Simulation summary

Al(CH3)Cp adsorbed on Al-terminated γ-TiAl(110)
functional: r2SCAN+rVV10//rev-vdW-DF2
remark: the same calculation in rev-vdW-DF2 missed its lab check; the slab's lower magnetic state isn't used
reaction energy of formation from solid aluminum, gaseous CH4 and gaseous H2: 5.93 eV